LiAcO(TeO₃) in #11 was studied in r²SCAN, where its avg. Bader charge (Li) equals 0.90 e, its avg. Bader charge (Ac) equals 2.30 e, its avg. Bader charge (Te) equals 2.29 e and its avg. Bader charge (O) equals -1.37 e.
Within r2SCAN+rVV10, BaZrSb2 in R-3m is found to have an unscreened Drude plasma energy of 2.27 eV, a lowest of the three principal unscreened plasma energies of 1.99 eV, a first (lowest) plasmon energy of 10.32 eV, a solar absorptance of an opaque sample of 58 %, a visible light transmittance of a 10 nm film of 46 % and a width of the hyperbolic frequency range of 0.00 eV.
EuCoOSe in #186 was studied in r²SCAN, where its ρλ along the worst axis equals 184 ×10⁻¹⁶ Ω m² and its current spin polarization equals 100 %.
Within r²SCAN, SrMgZn₂F₈ in #65 is found to have a C44 of 11.5 GPa, a C55 of 46.4 GPa and a C66 of 14.6 GPa.
Fr₂NbOF₅ in #107 was studied in r2SCAN shifted to the HSE06 gap, where its static refractive index n(0) equals 1.56, its optical dielectric constant equals 2.44, its 589 nm refractive index equals 1.57, its Δn(λ → ∞) equals 0.084, its refractive-index anisotropy at 589 nm equals 0.091 and its reciprocal dispersive power equals 59.
Within r2SCAN+U, AgCoO2 in P63/mmc is found to have an average Bader volume of Ag of 16.5 Å³, an average Bader volume of Co of 7.2 Å³ and an average Bader volume of O of 9.9 Å³.
C₁₉H₁₇ClO₂ in #2 was studied in r2SCAN+rVV10, where its n-type DOS effective mass equals 6.1 m0, its effective density of states for electrons at T = 300 K equals 3.8e+20 cm^-3, its spacing of the two lowest CBs equals 0.09 eV, its hole effective mass equals 15 m0, its hole DOS effective mass equals 8.5 m0 and its effective valence band density of states (300 K) equals 6.3e+20 cm^-3.
Sc2CuAu in Fm-3m was studied in r²SCAN (remark: metallic, and in good metals electrons carry most of the heat), where its K/G equals 2.47, its longitudinal wave speed c_L equals 4.56 km s⁻¹, its S-wave velocity V_S equals 2.34 km s⁻¹, its mean sound speed equals 2.62 km s⁻¹, its Debye temperature T_D equals 296 K and its minimum lattice thermal conductivity κ_min equals 0.74 W/(m·K).
La₂ScPt₃Al₄ in #115 was studied in r²SCAN, where its DOS(E_F) (with SOC) equals 0.66 per eV per atom and its spin-orbit-corrected cohesive energy E_coh equals 5.15 eV atom⁻¹.
ZrSnF₆ in #13 was studied in r2SCAN+rVV10, where its in-plane electron effective mass equals 1.0 m0, its n-type DOS effective mass equals 2.2 m0, its effective density of states for electrons at T = 300 K equals 8.2e+19 cm^-3, its spacing of the two lowest CBs equals 0.19 eV, its hole effective mass equals 1.6 m0 and its in-plane hole effective mass equals 1.4 m0.
ScTiO in P4/nmm was studied in r²SCAN, where its avg. Bader charge (Sc) equals 1.58 e, its avg. Bader charge (Ti) equals -0.05 e and its avg. Bader charge (O) equals -1.54 e.
C10H11ClO3 in Cc was studied in r2SCAN+rVV10, where its hull distance equals 250 meV per atom, its atomization energy per atom equals 4.76 eV atom⁻¹ and its volumetric mass density equals 1.58 g/cc.
Within r2SCAN+rVV10, CsRbEu₂Bi₂ in #99 is found to have an effective valence band density of states (300 K) of 5.5e+21 cm^-3, a separation of the two highest valence bands in the VBM spin channel of 0.00 eV and an energy separation between the spin-up and spin-down valence-band maxima of 0.94 eV.
Within r²SCAN, Cu₂Si in #141 is found to have a volume of 11.9 Å^3/atom.
Pb₂Pa₂S₇ in #44 was studied in r²SCAN, where its avg. Bader charge (Pb) equals 1.10 e, its avg. Bader charge (Pa) equals 2.35 e and its avg. Bader charge (S) equals -0.99 e.
Within r2SCAN+rVV10, K3TlPa2Se6 in C2/m is found to have a Pa-site μ_spin magnitude (incl. SOC) of 0.86 μ_B.
C₁₀H₈ClN₃O₂ in #2 was studied in r2SCAN+rVV10 shifted to the HSE06 gap, where its calculated offset of the absorption onset above the band gap equals 0.06 eV, its direct absorption onset at α = 10 μm⁻¹ equals 2.66 eV, its direct absorption coefficient at 589 nm equals 0.00 per μm and its maximum theoretical PV efficiency for a 0.5-micrometer-thick absorber (direct absorption only) equals 9.2 %.
Within r²SCAN, URuAl in #189 is found to have an avg. Bader charge (U) of 1.17 e, an avg. Bader charge (Ru) of -2.49 e and an avg. Bader charge (Al) of 1.32 e.
Within r2SCAN+rVV10, CsBi₂S₄ in #2 is found to have a calculated band gap of 1.16 eV.
Within r²SCAN, CaNiZn11 in C2/m is found to have a CIELAB lightness L* of 85, an a* of -2, a b* coordinate in CIELAB colour space of 0.00 and a C* value in CIELAB color space of 2.
NaAlSeS in #24 was studied in r2SCAN shifted to the HSE06 gap, where its refractive index at 589 nm for light polarized along a equals 2.13, its refractive index at 589 nm for light polarized along b equals 2.15 and its index of refraction along c at a wavelength of 589 nm equals 2.11.
Ta₂Se₃ in #12 was studied in r²SCAN, where its average Bader volume of Ta equals 14.5 Å³ and its average Bader volume of Se equals 24.6 Å³.
Within r²SCAN, Cs3(SeO4)F in I4/mcm is found to have a hull distance of 0.0 meV per atom, an atomization energy per atom of 3.73 eV atom⁻¹ and a volumetric mass density of 4.61 g/cc.
La3Sb2S in Immm was studied in r2SCAN+rVV10, where its unscreened Drude plasma energy equals 3.37 eV, its lowest of the three principal unscreened plasma energies equals 3.22 eV, its first (lowest) plasmon energy equals 1.04 eV, its width of the transparent window on the high-energy side of the plasmon equals 0.18 eV, its solar absorptance of an opaque sample equals 64 % and its visible light transmittance of a 10 nm film equals 46 %.